SrEuGa$_{8}$ (C2/m, No. 12) / MACE-MPA-0 (machine-learned potential) / lowest zone-center optical phonon frequency (negative if imaginary): 27.06 cm-1
Co4Rh5Zn (P4/mmm), +2% uniaxial strain along [100] / PET-OMat-S (machine-learned potential) / average volume per atom: 13 A^3/atom